When a bilayer of MoSiGeN4 (N-Si-N-Mo-N-Ge-N from the bottom) sliding from AbBcBbA BcCaCcB to AbBcBbA CaAbAaC stacking (sites lettered from the bottom, anions in capitals) is calculated with LDA (remark: not checked against measurements; the LDA lacks long-range dispersion), the interlayer binding energy (in AbBcBbA CaAbAaC stacking) is 9.98 meV/Å².
We ran rev-vdW-DF2 on a 5-layer stack of BN in Ab Ba Cb Bc Cb stacking (sites lettered from the bottom, anions in capitals) (remark: not checked against measurements; this method probably binds layers somewhat too strongly) and found that its interlayer binding energy per interface is 21.21 meV/Å².
When a bilayer of GaSe-type In2SeTe (Te-In-In-Se from the bottom) on GaSe-type In2SeTe (Se-In-In-Te from the bottom) sliding from AbbA BaaB to AbbA CbbC stacking (sites lettered from the bottom, anions in capitals) is calculated with LDA (remark: not checked against measurements; the LDA lacks long-range dispersion), the interlayer binding energy (in AbbA BaaB stacking) is 11.13 meV/Å².
When a ZrSSe (Se-Zr-S from the bottom) on ZrSe<sub>2</sub> bilayer as its top layer slides from the AbC AcB into the AbC BaC stacking (sites lettered from the bottom, anions in capitals, strained to a common lattice) is calculated with LDA (remark: not checked against measurements; rough, as the gap is nearly or fully closed; the LDA lacks long-range dispersion), the interlayer binding energy per unit area for the AbC AcB stacking is 12.72 meV/Å².
When a SnSSe (S-Sn-Se from the bottom) on PtSe<sub>2</sub> bilayer sliding from AbC AbC to AbC BcA stacking (sites lettered from the bottom, anions in capitals, strained to a common lattice) is calculated with r2SCAN+rVV10 (remark: not checked against measurements), the interlayer binding energy (in AbC BcA stacking) is 17.65 meV/Å², the barrier for layer sliding away from the AbC BcA registry is 21.86 meV per unit cell, the sliding barrier per area (out of AbC BcA stacking) is 1.833 meV/Å², the sliding energy barrier from AbC AbC stacking is 20.59 meV per unit cell and the peak interlayer shear stress (out of AbC BcA stacking) is 414 MPa.
When a 4-layer stack of MoSi2N4 in AbBcBbA BcCaCcB AbBcBbA BcCaCcB stacking (sites lettered from the bottom, anions in capitals) is calculated with optB86b-vdW (remark: not checked against measurements; this method probably binds layers somewhat too strongly), the interlayer binding energy per interface is 26.88 meV/Å².
We ran rev-vdW-DF2 on few-layer WSe<sub>2</sub> (N = 3, stacking order AbA BcB AbA) (sites lettered from the bottom, anions in capitals) (remark: not checked against measurements; sensitive to the choice of valence shells) and found that its interlayer binding energy per interface is 22.40 meV/Å².
We ran rev-vdW-DF2 on 5L WS<sub>2</sub> (AbA/CaC/AbA/BcB/CaC) (sites lettered from the bottom, anions in capitals) (remark: not checked against measurements; this method probably binds layers somewhat too strongly) and found that its interlayer binding energy per interface is 22.54 meV/Å².
When a 6-layer stack of H-MoTe2 in AbA BcB AbA BcB AbA BcB stacking (sites lettered from the bottom, anions in capitals) is calculated with rev-vdW-DF2 (remark: not checked against measurements; sensitive to the choice of valence shells), the interlayer binding energy per interface is 22.84 meV/Å².
We ran rev-vdW-DF2 on 6-layer MoS<sub>2</sub> with AbA BcB CaC AbA BcB CaC stacking (sites lettered from the bottom, anions in capitals) (remark: not checked against measurements; this method probably binds layers somewhat too strongly) and found that its interlayer binding energy per interface is 22.67 meV/Å².
When a parallel bilayer of CdI2-type ZnCl2 on HfS2 sliding from AbC AbC to AbC BcA stacking (sites lettered from the bottom, anions in capitals, strained to a common lattice) is calculated with optB86b-vdW (remark: not checked against measurements; this method probably binds layers somewhat too strongly), the interlayer binding energy in AbC AbC stacking is 18.87 meV/Å², the sliding energy barrier from AbC AbC stacking is 16.46 meV per unit cell, the ΔE<sub>b</sub>/A for sliding out of AbC AbC stacking is 1.479 meV/Å² and the barrier for layer sliding away from the AbC BcA registry is 6.82 meV per unit cell.
We ran LDA on the interlayer sliding transition AbC AbC → AbC BcA in parallel bilayer MgI<sub>2</sub> (sites lettered from the bottom, anions in capitals) (remark: not checked against measurements; the LDA lacks long-range dispersion) and found that its interlayer binding energy in AbC AbC stacking is 7.37 meV/Å².
We ran LDA on an antiparallel heterobilayer of MgCl<sub>2</sub> on ZrS<sub>2</sub> undergoing interlayer sliding from AbC AcB to AbC BaC (sites lettered from the bottom, anions in capitals, strained to a common lattice) (remark: not checked against measurements; the LDA lacks long-range dispersion) and found that its interlayer binding energy per unit area for the AbC AcB stacking is 8.52 meV/Å².
We ran rev-vdW-DF2 on a bilayer of H-MoSTe (S-Mo-Te from the bottom) on H-MoSTe (Te-Mo-S from the bottom) sliding from AbA BaB to AbA CbC stacking (sites lettered from the bottom, anions in capitals) (remark: not checked against measurements; sensitive to the choice of valence shells) and found that its interlayer binding energy (in AbA CbC stacking) is 23.10 meV/Å², its interlayer sliding barrier starting from AbA CbC stacking is 22.44 meV per unit cell, its sliding barrier per area (out of AbA CbC stacking) is 2.320 meV/Å², its sliding barrier E<sub>b</sub> from the AbA BaB state is 12.06 meV per unit cell and its peak interlayer shear stress (out of AbA CbC stacking) is 601 MPa.
When a bilayer of ZrSSe (S-Zr-Se from the bottom) on GaSe sliding from AbbA BcA to AbbA CaB stacking (sites lettered from the bottom, anions in capitals, strained to a common lattice) is calculated with r2SCAN+rVV10 (remark: not checked against measurements), the interlayer binding energy (in AbbA BcA stacking) is 15.99 meV/Å², the sliding barrier out of AbbA BcA stacking is 20.07 meV per unit cell, the sliding barrier per area (out of AbbA BcA stacking) is 1.655 meV/Å² and the sliding activation energy out of AbbA CaB stacking is 6.80 meV per unit cell.
When a bilayer of HfSSe (Se-Hf-S from the bottom) on HfSe2 sliding from AbC AbC to AbC BcA stacking (sites lettered from the bottom, anions in capitals, strained to a common lattice) is calculated with rev-vdW-DF2 (remark: not checked against measurements; sensitive to the choice of valence shells), the interlayer binding energy in AbC AbC stacking is 20.10 meV/Å², the sliding energy barrier from AbC AbC stacking is 34.40 meV per unit cell, the ΔE<sub>b</sub>/A for sliding out of AbC AbC stacking is 2.897 meV/Å², the barrier for layer sliding away from the AbC BcA registry is 3.16 meV per unit cell and the maximum restoring shear stress for interlayer sliding away from AbC AbC stacking is 535 MPa.